First-principles data

## γ-TiAl (P4/mmm), (110) surface, 6.0 Å film
LDA results
density of electronic states g(E) within roughly 0.2 eV on either side of the Fermi level: 1.285 states/eV per atom

## beta-silicon nitride (P6₃/m), Nᵢ⁰, 28 atoms/cell
PBE results
net spin magnetisation per cell: 1 μB
largest single-site spin moment (m_max): 0.376 μB

## (110)-oriented TiCo surface (Pm-3m), film 8.3 angstroms in thickness
PBEsol results
remark: doubtful
E_surf: 2.0 J m-2

## CoNiSi₄ (P4/mmm), Zn_{Co}, substituted fraction x = 1/4
PET-OMat-S (machine-learned potential) results
substitutional energy: 3.3 eV

## Na₂Li₂TaNb₃O₁₂ (R3)
PBE0 results
remark: doubtful: it includes the strain energy of another functional's geometry
mixing energy relative to NaLiNb₂O₆ and NaLiTa₂O₆ in the R3 structure: 1.541 meV/atom

## (110)-oriented YRuBi surface (F-43m), film 4.7 angstroms in thickness
PBE results
density of electronic states g(E) within roughly 0.2 eV on either side of the Fermi level: 0.914 states/eV per atom

## Nb₆AlGa (Pm-3)
r2SCAN results
density of electronic states g(E) within roughly 0.4 eV on either side of the Fermi level: 1.191 states/eV per atom
mixing energy relative to Nb₃Ga and Nb₃Al in the Pm-3n structure: -4.117 meV/atom

## HfZrTiSe₆ (P3m1)
PBE+D3(BJ) results
density of electronic states g(E) within roughly 0.4 eV on either side of the Fermi level: 0.214 states/eV per atom

## TaNbN₂ (Cm)
r2SCAN results
density of electronic states g(E) within roughly 0.4 eV on either side of the Fermi level: 0.115 states/eV per atom

## (0001)-oriented ilmenite-type zinc metastannate surface, film 9.5 angstroms in thickness
PBE+D3(BJ) results
EA: 4.9 eV

## AlGaAs₂ (I-4m2), Te_{As} (next to 2 Al and 2 Ga), substituted fraction x = 1/16
r2SCAN+rVV10 results
remark: doubtful: it includes the strain energy of another functional's geometry
substitutional energy: 1.3 eV

## (010)-oriented TiVSi₄ surface (Amm2), film 5.2 angstroms in thickness
PBEsol results
E_surf: 2.2 J m-2

## BiSbSeSTe (Cm)
PBE+D3(BJ) results
average bond length from S to its 3 closest atoms: 2.708 angstrom

## GeSb2Te4, Pb substituting for Sb (site 2 of 2) in a sheet, 25% Pb
rSCAN results
remark: doubtful
work function Φ: 5.1 eV

## Ca₆As₂I₂ClBr₃ (P-4m2)
SevenNet-l3i5 (machine-learned potential) results
V/N: 31 Å³/atom

## Mg₅ZnCdSe₇ (Imm2), V_{Se}⁰ (site 2 of 7), 28-atom supercell, referenced to the pure elements
r2SCAN+rVV10 results
remark: doubtful: it includes the strain energy of another functional's geometry
E_f: 3.2 eV

## Pb₅SnS₄Se₂ (P-1), V_{S}⁰ (next to 4 Pb and 2 Sn), 24-atom supercell, referenced to the pure elements
PBE results
E_f: 2.0 eV

## B20 AuBe
PET-MAD-S 1.6 (machine-learned potential) results
heat of formation: -0.1 eV/atom

## Au₃AgCu₂Sn₂ (Pm)
PET-OMAD-S (machine-learned potential) results
K0: 102 GPa

## Al5InGa2Se8, sheet
PBE results
me*: 0.54 m_0

## Fe₅Co₂PtNi₂ (P4mm), Au_{Fe} (next to 4 Co, 4 Fe and 4 Ni), 10% Au-doped
PBEsol results
a-axis length: 2.629 angstrom
unit-cell parameter c: 16.96 angstrom
mean dopant–neighbour distance over the 12 closest atoms: 2.601 angstrom
relative change in volume per atom: 2.369 %

## Si₂CN₄ (Aea2)
PBE results
calculated band-gap energy: 4.4 eV

## Bi2Te2Se (R-3m), sheet, 2 layers
PBE results
ionization energy: 5.1 eV

## CaPd2As2 (I4/mmm), (100) surface, 8.6 Å film
r2SCAN results
remark: doubtful: it includes the strain energy of another functional's geometry
E_surf: 0.9 J m-2

## AlGa₃N₂P₂ (P3m1), with +2.4% equibiaxial strain applied parallel to (0001)
PBEsol results
a-axis length: 3.585 angstrom
unit-cell parameter c: 11.52 angstrom

## (11-20)-oriented NiHI surface (P6₃/mmc), film 4.4 angstroms in thickness
vdW-DF results
E_surf: 0.2 J m-2

## rock-salt zirconium monoarsenide
PBE results
density of electronic states g(E) within roughly 0.4 eV on either side of the Fermi level: 0.485 states/eV per atom

## SnCdSeTe (R3m), Sn_{Te}⁰, 28-atom supercell, referenced to the pure elements
PBE results
E_f: 1.3 eV

## CdI2-type hafnium disulphide, two-dimensional crystal, layer number N = 1
SevenNet-0+D3(BJ) (machine-learned potential) results
cleavage energy: 0.4 J m-2

## Ta₅NbN₆ (P-62m), C_{N} (next to 1 Nb and 4 Ta), 5.56% C-doped
r2SCAN results
a-axis length: 5.216 angstrom
unit-cell parameter c: 5.824 angstrom
mean dopant–neighbour distance over the 5 closest atoms: 2.138 angstrom
relative change in volume per atom: 0.291 %

## Na₄Ag₄SeSTe₂ (I4mm), Se_{Ag}⁰, 24-atom supercell, referenced to the pure elements
r2SCAN results
E_f: 1.2 eV

## AlIn₂GaAsP₃ (Cm)
r2SCAN results
V/N: 24 Å³/atom